DFT results

Pd₅PbSi (P4/mmm) by r²SCAN → net magnetic moment 0.00 μB per atom
HfAs (Cmcm) by r²SCAN → formation energy -1.08 eV per atom
V₂PdC (P6₃/mmc) by r²SCAN → formation energy -0.48 eV per atom
PdGa (P2₁3) by LDA → net magnetic moment 0.00 μB per atom